wurtzite GaN, Fe_Ga-Liᵢ, charge +1, spin 5/2, about Cs symmetry, nucleus: N with 3 Ga at 1.94 to 1.95 Å and 1 Fe at 1.96 Å, 1.96 Å from the atom with the most spin, mean of 2 alike / HSE06 / principal ¹⁴N hyperfine value (smallest in size): 3.76 MHz / principal ¹⁴N hyperfine value (middle in size): 3.92 MHz / principal ¹⁴N hyperfine value (largest in size): 6.88 MHz / core-polarization part of the isotropic ¹⁴N hyperfine coupling: -1.57 MHz
beta-Si₃N₄ (P6₃/m), Hf_Si-V_N, charge -2, spin 1/2, on the N site with 3 Si at a mean 1.74 Å, about Cs symmetry, nucleus: N with 3 Si at 1.71 to 1.82 Å, 3.84 Å from the atom with the most spin, mean of 2 alike / HSE06 / principal ¹⁴N hyperfine value (smallest in size): 8.89 MHz / principal ¹⁴N hyperfine value (middle in size): 8.96 MHz / principal ¹⁴N hyperfine value (largest in size): 11.3 MHz / core-polarization part of the isotropic ¹⁴N hyperfine coupling: -0.50 MHz